Calculated properties

## ordered CuIn0.5Ga0.5S2 (I-42m, no. 121)
r²SCAN results
mean atoms-in-molecules (AIM) basin volume for Cu: 13.9 Å3
mean atoms-in-molecules (AIM) basin volume for In: 18.5 Å3
mean atoms-in-molecules (AIM) basin volume for Ga: 12.7 Å3
mean atoms-in-molecules (AIM) basin volume for S: 24.9 Å3

## V4O3F5 (Cm, no. 8)
r2SCAN+U shifted to the HSE06 gap results
n(589 nm) nearly ⊥ ab: 0.54
refractive index along the b axis at 589 nm: 1.70
principal refractive index at 589 nm (10° from a): 2.67

## Sc3AlO6 (Cmc21)
HSE results
calculated band-gap energy: 5.99 eV

## Fe2Pd9Sb (P4/mmm, no. 123)
r²SCAN results
DOS at EF: 0.56 per eV per atom

## Mg2CrO2(BO3) (Pbam, no. 55)
r2SCAN+U results
linear pressure coefficient of Eg: 9.6 meV/GPa
calculated dE_g/d ln V: -1.67 eV
calculated change in the smallest direct energy gap per unit volumetric strain: -2.23 eV
relative change in magnetic moment per unit volumetric strain, (dM/M)/(dV/V): 0.20
bulk modulus of elasticity: 173 GPa

## Sr2BiSbO6 (C2/m, no. 12)
r²SCAN results
m*h,b: 0.73 m_0
effective mass of holes at 3° to the c-axis: 0.83 m_0
hole mass 3° off the bc-plane normal: 5.8 m_0

## ordered YMg0.5Zn0.5 (P4/mmm, no. 123)
r²SCAN results
unscreened Drude plasma energy: 3.08 eV
minimum principal-axis bare plasma energy ħω_p,min: 2.82 eV
ħω of the lowest plasmon: 12.28 eV
quasi-static Q_LSPR (−ε1/ε2) at 633 nm: 0.09
solar absorptance of an opaque sample: 43 %
VLT (10 nm film): 28 %

## TiRhIn (P-62m, no. 189)
r²SCAN results
5p orbital population per In atom (occupied states): 2.4
normalized first moment of the occupied In 5p projected density of states about EF: -3.02 eV